First-principles data

[ωB97M-V/SMD//B3LYP-D4] aqueous oxidation of the Si-Si bond of Si(OSiH3)(SiH3)2-SiH3 (a cluster model of silicon under its native oxide) by peracetic acid, 3 more waters included explicitly, 1 mol dm⁻³ etchant, oxidation proceeds stepwise (remark: this method missed its lab check): Gibbs energy barrier at 25 °C (largest rise from the reactants or any minimum reached first) = 96.4 kJ/mol, log10 of the Eyring rate per bond in s⁻¹ (25 °C, 1 mol/L of etchant) = -4.1, log10 of the second-order Eyring rate constant per bond in L mol⁻¹ s⁻¹ (25 °C, dilute limit) = -4.1
[r²SCAN-D4/SMD//B3LYP-D4] the aqueous cleavage of the Si-O bond of Si(OH)3-OSn(OH)3 (a cluster model of a silicate of Sn) by acid hydrolysis with H3O⁺, 3 further explicit waters, etchant at 1 mol/L, associative path (remark: this method missed its lab check; the metal has fewer neighbors than in many solids, so may react far more easily than its film; the metal may hold too few waters; forms with a further bridge, which can be much lower, were left out): Gibbs energy barrier at 25 °C (largest rise from the reactants or any minimum reached first) = 59.7 kJ/mol, log10 of the Eyring rate per bond in s⁻¹ (25 °C, 1 mol/L of etchant) = 2.3
[r²SCAN-D4/SMD//B3LYP-D4] aqueous oxidation of the Si-H bond of Si(SiH3)(NH2)(OH)-H (a cluster model of silicon with nitrogen) by HO2⁻, 3 more waters included explicitly, 1 mol dm⁻³ etchant, oxidation proceeds stepwise (remark: this method missed its lab check; probably overstates the barrier, as another protonated group would leave first): Gibbs energy barrier at 25 °C (largest rise from the reactants or any minimum reached first, even off the path) = 33.3 kJ/mol, log10 of the Eyring rate per bond in s⁻¹ (25 °C, 1 mol/L of etchant) = 7.0
[LC-ωPBE-D3(BJ)/SMD//B3LYP-D4] aqueous cleavage of the Si-N bond of Si(NH2)3-NH2 (a cluster model of silicon nitride) by water (helped by NH4⁺), 1 M etchant, 3 more waters treated explicitly, associative channel (remark: this method missed its lab check; ωB97M-V's Si-N barriers are far below those from measured etch rates): Gibbs energy barrier at 25 °C (largest rise from the reactants or any minimum reached first) = 40.7 kJ/mol, log10 of the Eyring rate per bond in s⁻¹ (25 °C, 1 mol/L of etchant) = 5.7
[r²SCAN-D4/SMD//B3LYP-D4] neutral Si–N hydrolysis of Si(NH2)F2-N(SiH3)2 (Si3N4 cluster model) in water, 3 additional explicit water molecules, pure water, associative mechanism (remark: this method missed its lab check; probably overstates the barrier, as another protonated group would leave first; ωB97M-V's Si-N barriers are far below those from measured etch rates): Gibbs energy barrier at 25 °C (largest rise from the reactants or any minimum reached first) = 35.0 kJ/mol, log10 of the Eyring rate per bond in s⁻¹ (25 °C, in pure water) = 6.7
[LC-ωPBE-D3(BJ)/SMD//B3LYP-D4] aqueous cleavage of the Ga-O bond of Ga(OH)2(H2O)-OSn(OH)3 (a cluster model of an oxide of In, Ga, Zn or Sn, such as IGZO or ITO) by F⁻, 3 added explicit waters, c(etchant) = 1 mol/L, via initial addition of the new group to the metal (remark: this method missed its lab check; the metal has fewer neighbors than in many solids, so may react far more easily than its film; the metal may hold too few waters; ωB97M-V's barriers on metals are below measured ones; forms with a further bridge, which can be much lower, were left out): Gibbs energy barrier at 25 °C (largest rise from the reactants or any minimum reached first) = 19.8 kJ/mol, log10 of the Eyring rate per bond in s⁻¹ (25 °C, 1 mol/L of etchant) = 9.3
[r²SCAN-D4/SMD//B3LYP-D4] aqueous cleavage of the B-O bond of B(OH)2-OSi(OH)3 (a cluster model of borosilicate glass) by HF2⁻ with NH4⁺, associative mechanism, 3 additional explicit waters, preformed etchant complex at 1 mol/L (remark: this method missed its lab check): Gibbs energy barrier at 25 °C (largest rise from the reactants or any minimum reached first) = 31.0 kJ/mol, log10 of the Eyring rate per bond in s⁻¹ (25 °C, 1 mol/L of preassociated etchant) = 7.4
[ωB97M-V/C-PCM//B3LYP-D4] cleavage of the Hf–O bond by aqueous OH⁻ in the Hf(OH)3-OHf(OH)3 cluster model of HfO2, 4 additional explicit water molecules, 1 M etchant, hydrolysis (remark: this method missed its lab check; the metal has fewer neighbors than in many solids, so may react far more easily than its film; the metal may hold too few waters; ωB97M-V's barriers on metals are below measured ones; forms with a further bridge, which can be much lower, were left out): Gibbs energy barrier at 25 °C (largest rise from the reactants or any minimum reached first) = 66.4 kJ/mol, log10 of the Eyring rate per bond in s⁻¹ (25 °C, 1 mol/L of etchant) = 1.2
[LC-ωPBE-D3(BJ)/SMD//B3LYP-D4] the aqueous cleavage of the Si-O bond of Si(OH)3-OSO2OH (a cluster model of SiO2 in sulfuric acid) by water, 3 further explicit waters, in pure water, an alternative to the lowest path found, associative path (remark: this method missed its lab check): Gibbs energy barrier at 25 °C (largest rise from the reactants or any minimum reached first) = 43.0 kJ/mol
[ωB97M-V/C-PCM//B3LYP-D4] Si-O bond breaking (Ti silicate cluster: Si(OH)3-OTi(OH)3, etchant: H3PO4, solvent: water), 1 M etchant, 3 more waters treated explicitly, associative channel (remark: this method missed its lab check; a lower path may exist; the metal has fewer neighbors than in many solids, so may react far more easily than its film; the metal may hold too few waters; forms with a further bridge, which can be much lower, were left out): Gibbs energy barrier at 25 °C (largest rise from the reactants or any minimum reached first) = 78.4 kJ/mol, log10 of the Eyring rate per bond in s⁻¹ (25 °C, 1 mol/L of etchant) = -0.9
[ωB97M-V/C-PCM//B3LYP-D4] aqueous cleavage of the Si-O bond of Si(CH3)-O at a corner of the cage Si4O6, whose other corners bear H (a cluster model of a low-k organosilicate) by acid hydrolysis with H3O⁺, direct reaction in 1 M etchant without forming an adduct, 3 extra explicit solvent waters (remark: this method missed its lab check; probably too high, as the hydronium must stay beside the bond): Gibbs energy barrier at 25 °C (largest rise from the reactants or any minimum reached first) = 79.7 kJ/mol, log10 of the Eyring rate per bond in s⁻¹ (25 °C, 1 mol/L of etchant) = -1.2
[DLPNO-CCSD(T)/CBS//B3LYP-D4 plus ωB97M-V/SMD solvation] Si-N bond scission by aqueous HF in Si(NH2)2F-NHSiH3 (a model cluster for Si3N4), 1 further explicit water, etchant at 1 mol/L, associative path (remark: this method missed its lab check; probably overstates the barrier, as another protonated group would leave first; ωB97M-V's Si-N barriers are far below those from measured etch rates): Gibbs energy barrier at 25 °C (largest rise from the reactants or any minimum reached first) = 89.9 kJ/mol, log10 of the Eyring rate per bond in s⁻¹ (25 °C, 1 mol/L of etchant) = -3.0
[PBE0-D3(BJ)/SMD//B3LYP-D4] HBr-induced splitting of Al(OH)2(H2O)-SbH2 (AlSb model cluster) at its Al–Sb bond under aqueous conditions, 1 mol dm⁻³ preassociated etchant, 3 further water molecules treated explicitly, direct adduct-free route, not the lowest-lying one located (remark: this method missed its lab check; the metal has fewer neighbors than in many solids, so may react far more easily than its film; the metal may hold too few waters; ωB97M-V's barriers on metals are below measured ones): Gibbs energy barrier at 25 °C (largest rise from the reactants or any minimum reached first) = 50.0 kJ/mol
[ωB97M-V/SMD//B3LYP-D4] aqueous-phase reaction of F⁻ with the aluminum silicate model cluster Si(OH)3–OAl(OH)2(H2O) that breaks the Si–O bond, 1 M etchant, 3 more waters treated explicitly, associative channel (remark: this method missed its lab check; the metal has fewer neighbors than in many solids, so may react far more easily than its film; the metal may hold too few waters; forms with a further bridge, which can be much lower, were left out): Gibbs energy barrier at 25 °C (largest rise from the reactants or any minimum reached first) = 63.9 kJ/mol, log10 of the Eyring rate per bond in s⁻¹ (25 °C, 1 mol/L of etchant) = 1.6
[ωB97M-V/C-PCM//B3LYP-D4] the aqueous cleavage of the Si-O bond of SiF3-OSiH3 (a cluster model of SiO2) by water (helped by ethylenediamine), 3 further explicit waters, etchant at 1 mol/L, associative path (remark: this method missed its lab check; another path, with a much lower barrier, may be taken instead): Gibbs energy barrier at 25 °C (largest rise from the reactants or any minimum reached first) = 43.9 kJ/mol, log10 of the Eyring rate per bond in s⁻¹ (25 °C, 1 mol/L of etchant) = 5.1
[LC-ωPBE-D3(BJ)/SMD//B3LYP-D4] cleavage of the Si–N bond by aqueous OH⁻ in the Si(NH2)3-N(CH3)2 cluster model of SiCN, 1 M etchant, 3 more waters treated explicitly, associative channel (remark: this method missed its lab check; ωB97M-V's Si-N barriers are far below those from measured etch rates): Gibbs energy barrier at 25 °C (largest rise from the reactants or any minimum reached first) = 71.8 kJ/mol, log10 of the Eyring rate per bond in s⁻¹ (25 °C, 1 mol/L of etchant) = 0.2
[PBE0-D3(BJ)/SMD//B3LYP-D4] aqueous cleavage of the Si-O bond of Si(OH)3-OH by acetic acid, with 3 extra explicit water molecules and 1 M etchant, via an associative route other than the lowest route identified (remark: this method missed its lab check): Gibbs energy barrier at 25 °C (largest rise from the reactants or any minimum reached first) = 65.7 kJ/mol
[ωB97M-V/C-PCM//B3LYP-D4] aqueous-phase Si–N bond cleavage by H2O, aided by ethylenediamine, in the SiN_x model cluster Si(NH2)3-NHSiH3, 1 M etchant, 3 more waters treated explicitly, associative channel (remark: this method missed its lab check; probably overstates the barrier, as another protonated group would leave first; ωB97M-V's Si-N barriers are far below those from measured etch rates): Gibbs energy barrier at 25 °C (largest rise from the reactants or any minimum reached first) = 79.6 kJ/mol, log10 of the Eyring rate per bond in s⁻¹ (25 °C, 1 mol/L of etchant) = -1.2
[r²SCAN-D4/SMD//B3LYP-D4] the aqueous cleavage of the Ti-N bond of Ti(NH2)3-NHTi(NH2)3 (a cluster model of a nitrogen-rich nitride of Ti) by H2O2 (keeping its O-O bond), 3 further explicit waters, etchant at 1 mol/L, an alternative to the lowest path found, a path on which the metal first binds the new group (remark: this method missed its lab check; the metal has fewer neighbors than in many solids, so may react far more easily than its film; the metal may hold too few waters; ωB97M-V's barriers on metals are below measured ones; forms with a further bridge, which can be much lower, were left out): Gibbs energy barrier at 25 °C (largest rise from the reactants or any minimum reached first) = 52.5 kJ/mol
[PBE0-D3(BJ)/SMD//B3LYP-D4] Nb-N scission by H3PO4 at an oxidized Nb nitride surface (aqueous, cluster model NbO(OH)2-NHNbO(OH)2), 3 added explicit waters, c(etchant) = 1 mol/L, via initial addition of the new group to the metal (remark: this method missed its lab check; another path, with a much lower barrier, may be taken instead; the metal has fewer neighbors than in many solids, so may react far more easily than its film; the metal may hold too few waters; ωB97M-V's barriers on metals are below measured ones; forms with a further bridge, which can be much lower, were left out): Gibbs energy barrier at 25 °C (largest rise from the reactants or any minimum reached first) = 30.1 kJ/mol, log10 of the Eyring rate per bond in s⁻¹ (25 °C, 1 mol/L of etchant) = 7.5
[PBE0-D3(BJ)/SMD//B3LYP-D4] aqueous cleavage of the Si-N bond of SiH-NH at a corner of the cage Si4(NH)6, whose other corners bear H (a cluster model of silicon nitride) by acid hydrolysis with H3O⁺, with 3 extra explicit water molecules and 1 M etchant, via an associative route other than the lowest route identified (remark: this method missed its lab check; rough, as a constrained structure stands in for a saddle; a structure keeps a stray imaginary mode; ωB97M-V's Si-N barriers are far below those from measured etch rates): Gibbs energy barrier at 25 °C (largest rise from the reactants or any minimum reached first) = 13.7 kJ/mol
[PBE0-D3(BJ)/SMD//B3LYP-D4] aqueous Ge–Si oxidation reaction between H2O2 and the Ge(GeH3)(SiH3)(OH)–SiH3 molecular cluster model of SiGe, pathway other than the lowest located, oxidation via two or more elementary steps, 3 additional waters treated explicitly, 1 molar etchant (remark: this method missed its lab check; rough, as a constrained structure stands in for a saddle; ωB97M-V's barriers for Ge and SiGe are far above those from measured etch rates): Gibbs energy barrier at 25 °C (largest rise from the reactants or any minimum reached first) = 83.9 kJ/mol
[ωB97M-V/C-PCM//B3LYP-D4] the aqueous cleavage of the Si-O bond of Si(CH3)3-OSiH3 (a cluster model of a low-k organosilicate) by HF with H3O⁺, 3 further explicit waters, etchant at 1 mol/L, its parts already together, direct path with no adduct (remark: this method missed its lab check): Gibbs energy barrier at 25 °C (largest rise from the reactants or any minimum reached first) = 80.7 kJ/mol, log10 of the Eyring rate per bond in s⁻¹ (25 °C, 1 mol/L of preassociated etchant) = -1.3
[r²SCAN-D4/SMD//B3LYP-D4] OH⁻ pathway for Si–N cleavage of the SiO_xN_y model cluster Si(OSiH3)(NH2)2-NHSiH3 in water, with 3 extra explicit water molecules and 1 M etchant, via an associative route other than the lowest route identified (remark: this method missed its lab check; ωB97M-V's Si-N barriers are far below those from measured etch rates): Gibbs energy barrier at 25 °C (largest rise from the reactants or any minimum reached first) = 51.6 kJ/mol